Simulation summary

α-cristobalite SiO2(101) with 4.9 single silanols per nm², band of the Si-O stretch of OH bonded to Si (mixed with the bend of OH bonded to Si; the lower in wavenumber of 2 such; 2 modes per cell) at the reacting site after the step O-H* + SiMe3(OEt) → O-SiMe2(OEt)* + CH4, 1.6 nm² cell by rev-vdW-DF2 (remark: such values missed their lab check in r2SCAN+rVV10; the product may have lower forms) -> intensity-weighted mean harmonic frequency 897 cm-1
fourth transition state in the aqueous cleavage of the Si-N bond of Si(NH2)F2-NHSiH3 (a cluster model of silicon nitride) by HF with HCl, 3 further explicit waters, etchant at 1 mol/L, its parts already together, associative path; at this point: Si-N breaks and H transfer by ωB97M-V/SMD//B3LYP-D4 -> WBI of the Si–N bond to the leaving group 0.05, IAO charge on the central Si atom 2.01 e, leaving N atom charge (IAO) -1.02 e
the gas-phase protolysis SiH3N(CH3)2 + H2O2 → SiH3OOH + HN(CH3)2 by transition-state theory with Eckart tunneling on ωB97M-V//ωB97X-D3(BJ) (remark: this method missed its lab check on rates) -> log₁₀ reaction probability per collision (100 °C, high-pressure limit) -11.2, log₁₀ reaction probability per collision (200 °C, high-pressure limit) -10.0, log₁₀ reaction probability per collision (300 °C, high-pressure limit) -9.1, log₁₀ reaction probability per collision (400 °C, high-pressure limit) -8.5
Ga$_{7}$AlAs$_{8}$ (space group F$\bar{4}$3m, no. 216), silicon atom occupying an aluminum lattice site (Si$_\text{Al}$), an ordered alloy, with the pure elements as reservoirs by rev-vdW-DF2 with HSE06 band edges (remark: not checked against measurements) -> formation energy with the Fermi level at midgap 1.18 eV, energetically most favorable charge state, Fermi level halfway between VBM and CBM 1 e
non-crystalline As$_{2}$Se$_{3}$, reaction As-As + HF → As-F + H-As of one molecule with one As-As bond, at one 2.57 Å bond picked for a low transition state, with the attacked As bonded to 2 Se and 1 As, and the leaving As to 2 Se and 1 As at angles of 93° and 104° to the bond by transition-state theory on r2SCAN+rVV10 (remark: not checked against measurements; a learned potential made the glass; other bonds change too; the highest of 2 saddles; rough, as the saddle's unstable mode wasn't resolved; no tunnelling or back reaction) -> log10 of the pre-exponential factor in s⁻¹ at 900 °C, including the zero-point contribution 12.1
reactant complex of the gas-phase abstraction Mo((CH3)3CN)2Cl2 + CH3 → Mo((CH3)3CN)2Cl + CH3Cl, doublet by ωB97X-D3(BJ) -> length of the Mo–Cl bond that is cleaved in the reaction 2.31 angstrom, Mayer bond order of the Mo–Cl bond broken in the reaction 0.94, C–Cl distance (bond formed in the reaction) 3.24 angstrom, Mayer bond order of the C–Cl bond formed in the reaction 0.00
interstitial O atom diffusing along the (011) twin boundary of MnP-prototype NiSi by PBEsol (remark: not checked against measurements; some host atoms leave their sites in the lowest form) -> segregation energy relative to the same defect in bulk NiSi (negative = favourable) -0.45 eV
gaseous RhCl2Br, name: bromodichlororhodium by binary-encounter-Bethe (BEB) theory on G0W0 levels//ωB97X-D3(BJ) (remark: not checked against measurements; a ground state's spin is unsure) -> total electron impact ionisation cross-section at 100 eV 16.1 Å², total electron impact ionisation cross-section at 200 eV 12.6 Å², total electron impact ionisation cross-section at 500 eV 7.38 Å², total electron impact ionisation cross-section at 1000 eV 4.46 Å²